According to r2SCAN+rVV10, Fd-3m ZnAl2O4(100) on F-43m SiGe(110), fit 2 has an interfacial work of separation of 2.21 J/m², a shortest interatomic distance across the interface of 1.74 Å and an interface dipole potential of -0.102 eV.

At the r2SCAN+rVV10 with HSE06 band edges level, tetragonal AlGaAs2 (100) [zincblende (110)]/monoclinic Ga2O3 (100) shows a valence band offset ΔEv (positive if lower in the substrate) of 3.22 eV and a conduction band offset ΔEc (positive if lower in the substrate) of 0.799 eV.

According to r2SCAN+rVV10 with HSE06 band edges, a MoS2/HfNBr van der Waals heterostructure has a conduction band offset ΔEc (positive if lower in the bottom layer) of -0.145 eV.

According to r2SCAN+rVV10, cubic AlAs (111)A covered by hexagonal Ti2AlC (0001) has a shortest interatomic distance across the interface of 2.65 Å and an interface dipole potential of 1.18 eV.

At the r2SCAN+rVV10 with HSE06 band edges level, cubic NaI (100)/tetragonal CuGaS2 (110), lattice match 2 shows a valence band offset ΔEv (positive if lower in the substrate) of -1.10 eV and a conduction band offset ΔEc (positive if lower in the substrate) of 1.18 eV.

According to r2SCAN+rVV10 with HSE06 band edges, rhombohedral KNdS2 (10-14)/cubic SrO (100) (remark: 4f levels left out) has a valence band offset ΔEv (positive if lower in the substrate) of 0.803 eV and a conduction band offset ΔEc (positive if lower in the substrate) of -0.899 eV.

At the r2SCAN+rVV10 level, hexagonal WC (10-10) covered by cubic NdMg2 (100) shows an interfacial work of separation of 3.25 J/m², a shortest interatomic distance across the interface of 2.27 Å and a contact potential difference Φ(film) − Φ(substrate) of -2.38 eV.

At the r2SCAN+rVV10 level, cubic SrTiO3 (100) covered by rhombohedral Ca2PI (10-14) shows an interfacial work of separation of 0.962 J/m², a shortest interatomic distance across the interface of 2.31 Å and an interface dipole potential of -0.166 eV.

At the r2SCAN+rVV10 level, Pbcn Mo2C(101) on P63/mmc Pt2Si3(0001) shows an interfacial work of separation of 3.95 J/m², a shortest interatomic distance across the interface of 2.40 Å and a contact potential difference Φ(film) − Φ(substrate) of -0.321 eV.

According to HSE06+SOC, an InGaP (50% In)/In0.5Al0.125Ga0.375P heterostructure on a (001) GaAs substrate has a conduction band offset ΔEc (positive if lower in the first layer) of 0.0744 eV, a valence band offset ΔEv (positive if lower in the second layer) of 0.0626 eV, a theoretical band gap Eg of the first layer of 1.92 eV and a theoretical band gap Eg of the second layer of 2.05 eV.

At the r2SCAN+rVV10 level, tetragonal HfO2 (001) covered by hexagonal CdSe (11-20) shows an interfacial work of separation of 0.537 J/m², a shortest interatomic distance across the interface of 2.29 Å and an interface dipole potential of -0.580 eV.

According to r2SCAN+rVV10 with HSE06 band edges, an orthorhombic YSi (010) contact on tetragonal TeO2 (101), lattice match 2 (remark: this method failed a lab check: a barrier's change between two metals on one substrate) has a Schottky barrier Φn of 1.01 eV and a Schottky barrier Φp of 3.11 eV.

According to r2SCAN+rVV10 with HSE06 band edges, Fm-3m Pt(111) on Fd-3m ZnAl2O4(111), fit 2 (remark: this method failed a lab check: a barrier's change between two metals on one substrate) has a Schottky barrier Φn of 3.19 eV and a Schottky barrier Φp of 2.85 eV.

At the r2SCAN+rVV10 with HSE06 band edges level, a cubic Al (100) contact on triclinic Bi4O7 (100) (remark: this method failed a lab check: a barrier's change between two metals on one substrate) shows a Schottky barrier Φn of -0.0878 eV and a Schottky barrier Φp of 2.18 eV.

At the r2SCAN meta-GGA level, Fe4Co5 in I4/mmm, no. 139 shows a formation energy per atom of -0.20 eV atom⁻¹.

According to r2SCAN+rVV10, rhombohedral AlF3 (10-14) covered by cubic RhSi (110) (remark: this method failed a lab check: work of separation) has an interfacial work of separation of 0.453 J/m².

At the r2SCAN+rVV10 level, ZrNCl on GeI2 shows an interlayer binding energy per unit area of 10.9 meV/Å², a van der Waals gap of 3.57 Å and an interface dipole energy of -0.0266 eV.

At the r2SCAN+rVV10 level, monoclinic Ba2Bi2O5 (100) covered by orthorhombic Cu2MgSiS4 (010) shows an interfacial work of separation of 0.629 J/m², a shortest interatomic distance across the interface of 1.63 Å and an interface dipole potential of 2.51 eV.

At the r2SCAN+rVV10 with HSE06 band edges level, cubic SiC2N4 (100)/orthorhombic Ag3PS4 (100) shows a valence band offset ΔEv (positive if lower in the substrate) of -1.45 eV and a conduction band offset ΔEc (positive if lower in the substrate) of 1.81 eV.

According to r2SCAN+rVV10 with HSE06 band edges, Fm-3m NaF(100) on Fd-3m Si(111), fit 3 has a valence band offset ΔEv (positive if lower in the substrate) of -6.19 eV and a conduction band offset ΔEc (positive if lower in the substrate) of 1.53 eV.

At the r2SCAN+rVV10 with HSE06 band edges level, cubic SrTiO3 (110)/rhombohedral B6As (01-12) shows a valence band offset ΔEv (positive if lower in the substrate) of -1.94 eV and a conduction band offset ΔEc (positive if lower in the substrate) of -1.99 eV.

At the HSE06+SOC level, GaP/In0.375Al0.3125Ga0.3125P on In0.375Al0.3125Ga0.3125P(110) shows a conduction band offset ΔEc (positive if lower in the first layer) of -0.00678 eV, a valence band offset ΔEv (positive if lower in the second layer) of 0.293 eV, a theoretical band gap Eg of the first layer of 1.89 eV and a theoretical band gap Eg of the second layer of 2.18 eV.

At the r2SCAN+rVV10 level, hexagonal MoSe2 (0001) covered by orthorhombic Pb3O4 (110) shows an interfacial work of separation of 0.338 J/m², a shortest interatomic distance across the interface of 3.46 Å and an interface dipole potential of -0.0722 eV.

At the r2SCAN+rVV10 level, orthorhombic Zn2SnO4 (001) [spinel (100)] covered by cubic Pd (100) shows a shortest interatomic distance across the interface of 2.16 Å.

At the r2SCAN+rVV10 level, orthorhombic Sr2SnS4 (010) covered by cubic Au (110) shows a shortest interatomic distance across the interface of 2.42 Å and an interface dipole potential of 1.09 eV.

At the r2SCAN+rVV10 level, orthorhombic SrZnO2 (001) covered by hexagonal CaAgP (0001), lattice match 3 shows an interfacial work of separation of 1.26 J/m², a shortest interatomic distance across the interface of 2.25 Å and an interface dipole potential of -0.209 eV.

According to r2SCAN+rVV10 with HSE06 band edges, Fm-3m YSe(100) on R-3m RbTmO2(0001) (remark: this method failed a lab check: a barrier's change between two metals on one substrate; 4f levels left out) has a Schottky barrier Φn of 4.36 eV and a Schottky barrier Φp of 0.756 eV.

At the DD-RSH-CAM with spin-orbit coupling level, SrSc2Te4 in Pnma, no. 62 shows a theoretical smallest vertical gap relative to the band gap Eg, both from DD-RSH-CAM of 0.00 eV.

At the r2SCAN+rVV10 with HSE06 band edges level, F-43m InAs(110) on P42/nmc HfO2(001), fit 2 shows a valence band offset ΔEv (positive if lower in the substrate) of 3.56 eV and a conduction band offset ΔEc (positive if lower in the substrate) of -2.46 eV.

According to r2SCAN+rVV10, monoclinic ZrO2 (110) covered by cubic Nb (100), lattice match 3 has a shortest interatomic distance across the interface of 2.05 Å and an interface dipole potential of 0.907 eV.

According to r2SCAN+rVV10 with HSE06 band edges, orthorhombic Sr3SiO (010)/tetragonal Ca4P2O (001) has a valence band offset ΔEv (positive if lower in the substrate) of 1.58 eV and a conduction band offset ΔEc (positive if lower in the substrate) of 0.225 eV.

At the r2SCAN+rVV10 level, Sb2AsS2 (2L) shows a work of adhesion of 0.491 J/m², a shear stiffness Ks of 27.2 GPa/nm and a vdW gap between facing atomic planes of 2.51 Å.